First-principles data

Formula, Case, Theory, Remark, Initial-state In 1s binding-energy shift (relative to its element's mean in the defect-free film) [eV], Initial-state In 1s binding-energy shift (relative to the same atom without the defect) [eV]
amorphous ternary oxide containing indium and zinc in a mole ratio of 2 to 1, "In atom (bonded to 5 O; 3.21 Å from the defect) at an O vacancy holding two H (charge +2; as one H on metal and a hydroxyl; the missing O was bonded to 3 In and 1 Zn; nearest metals In at 2.1 Å, In at 2.1 Å, In at 2.6 Å, Zn at 2.9 Å and In at 3.2 Å)", r²SCAN, "not checked against measurements; a learned potential made the glass; without the cell's charged background, about 0.2 eV higher per unit of positive charge; with the core hole its sign may differ", 0.29, 0.14
a-InGaZnO (In:Ga:Zn = 3:2:1), "In atom (with a share of the trapped electrons; neighbours O at 2.11, 2.18, 2.21 and 2.37 Å; nearest metal In at 2.88 Å; 5.15 Å from the defect) at interstitial H (charge -1; as a hydroxyl; nearest metals Zn at 2.4 Å, Zn at 2.6 Å, Ga at 2.7 Å, In at 2.7 Å and In at 3.0 Å)", r²SCAN, "not checked against measurements; a learned potential made the glass; metals trap two of the electrons, and in HSE06 such forms are almost never as stable as charge +1; includes a lasting rearrangement of the glass; without the cell's charged background, about 0.2 eV higher per unit of positive charge; with the core hole its sign may differ", 0.43, 0.14
amorphous ternary oxide containing indium and zinc in a mole ratio of 1 to 5, "In atom (bonded to 6 O; 3.93 Å from the defect) at interstitial H (charge -1; as a hydroxyl; nearest metals Zn at 2.5 Å, Zn at 2.5 Å, Zn at 2.5 Å, Zn at 2.6 Å and Zn at 3.1 Å)", r²SCAN, "not checked against measurements; a learned potential made the glass; it may ionize in a larger cell; metals trap two of the electrons, and in HSE06 such forms are almost never as stable as charge +1; without the cell's charged background, about 0.2 eV higher per unit of positive charge; with the core hole its sign may differ", 0.16, 0.15
amorphous ternary oxide containing indium and zinc in a mole ratio of 1 to 2, "In atom (bonded to 6 O; 3.37 Å from the defect) at interstitial H (charge -1; as H on metal; nearest metals Zn at 1.8 Å, In at 2.0 Å, Zn at 2.8 Å, Zn at 3.0 Å and In at 3.0 Å)", r²SCAN, "not checked against measurements; a learned potential made the glass; usually not the lowest form at this charge; without the cell's charged background, about 0.2 eV higher per unit of positive charge; with the core hole its sign may differ", -0.26, -0.13
a-InGaZnO (In:Ga:Zn = 10:1:1), "In atom (bonded to 6 O; 3.67 Å from the defect) at interstitial H (charge -1; as a hydroxyl; nearest metals In at 2.6 Å, In at 2.6 Å, In at 2.8 Å, In at 2.9 Å and Zn at 2.9 Å)", r²SCAN, "not checked against measurements; a learned potential made the glass; metals trap two of the electrons, and in HSE06 such forms are almost never as stable as charge +1; includes a lasting rearrangement of the glass; without the cell's charged background, about 0.2 eV higher per unit of positive charge; with the core hole its sign may differ", -0.27, -0.20
a-InGaZnO (In:Ga:Zn = 2:1:1), "In atom (bonded to 5 O; to 6 O without the defect; 3.84 Å from the defect) at an O vacancy with one H 2.1 Å away (charge -1; as H on metal; the missing O was bonded to 2 In and 1 Ga; the metals nearest to the vacant site are Ga at 1.5 Å, In at 1.7 Å, In at 2.3 Å, Ga at 3.8 Å and In at 3.9 Å)", r²SCAN, "not checked against measurements; a learned potential made the glass; metals trap two of the electrons, and in HSE06 such forms are almost never as stable as charge +1; without the cell's charged background, about 0.2 eV higher per unit of positive charge; with the core hole its sign may differ", -0.28, 0.00
amorphous ternary oxide containing indium and gallium in a mole ratio of 3 to 1, "In atom (bonded to 6 O; 3.74 Å from the defect) at interstitial H (charge -1; as H on metal; nearest metals In at 1.8 Å, Ga at 2.1 Å, In at 2.7 Å, In at 2.9 Å and In at 3.3 Å)", r²SCAN, "not checked against measurements; a learned potential made the glass; usually not the lowest form at this charge; without the cell's charged background, about 0.2 eV higher per unit of positive charge; with the core hole its sign may differ", 0.26, -0.02
amorphous ternary oxide containing indium and gallium in a mole ratio of 1 to 1, "In atom (bonded to 5 O; 2.80 Å from the defect) at interstitial H (charge -1; as H on metal; nearest metals In at 1.7 Å, Ga at 2.7 Å, In at 2.8 Å, Ga at 2.8 Å and Ga at 3.4 Å)", r²SCAN, "not checked against measurements; a learned potential made the glass; usually not the lowest form at this charge; without the cell's charged background, about 0.2 eV higher per unit of positive charge; with the core hole its sign may differ", 0.11, 0.23